Simulation summary

DFT-r2SCAN run on β-B2HfO5 finished: mass density = 6.85 g/cm³, ΔE vs. competing phases = -24 meV/atom, E_coh per atom = 7.16 eV atom⁻¹
DFT-r2SCAN run on F6KP (R-3) finished: mass density = 2.96 g/cm³, ΔE vs. competing phases = -193 meV/atom, E_coh per atom = 4.19 eV atom⁻¹ [expt.: F6KP (phase not stated): density = 2.55 g/cm³ (298 K)]